At the TASK on r2SCAN geometries level, InGaZnO4 (R3m) with Ti on 11.1% of the In sites (1.4×10²¹ cm⁻³) (crystal with Ga and Zn in separate layers, periodic array of neutral dopants, at the undoped r2SCAN lattice, no spin-orbit coupling) (remark: not checked against measurements; dopant states pin the Fermi level, so the carrier count is an estimate) shows a mean energy of the second-lowest majority-spin Ti d level in the conduction band (above the valence band edge) of 4.25 eV, a bottom of the second-lowest majority-spin Ti d level in the conduction band (above the valence band edge) of 4.20 eV, a top of the second-lowest majority-spin Ti d level in the conduction band (above the valence band edge) of 4.29 eV, a filling of the second-lowest majority-spin Ti d level in the conduction band of 0.0 % and a share on Ti of the second-lowest majority-spin Ti d level in the conduction band of 85 %.